First-principles data

Compound  Symmetry  Functional  Magnetization M [Bohr magnetons per atom]
monoclinic BiCuIrO5  Cc  r2SCAN  0.00
rhombohedral CrSe3V  R-3  r2SCAN  1.00
monoclinic FeNiSb4  P2/m  r2SCAN  0.00
cubic Br6Cl2MnNa6  Fm-3m  r2SCAN+U+rVV10  0.00
Hf4MnFe3  P4/mmm  r2SCAN  0.17
cubic Fe3MnS4  P-43m  r2SCAN  0.00
monoclinic AgRaS3Yb  C2/m  r2SCAN  0.16
tavorite LiFe(SO4)F  P-1  r2SCAN+U  0.00
MoMnGe  I4/mmm  r2SCAN  0.00
monoclinic As2CaNi3  C2/m  r2SCAN  0.00
trigonal Cl6CsMnPu  P312  r2SCAN+U  0.00
monoclinic Gd4N2Se3  C2/m  r2SCAN  0.00
BaLaBi  I4/mmm  r2SCAN+rVV10  0.28
orthorhombic Cl2O2Pu  Pnma  r2SCAN  0.40
tetragonal NSc2Sn2Y2  I4/mmm  r2SCAN  0.14
monoclinic Mn4O9Ta2  Cc  r2SCAN+U  0.00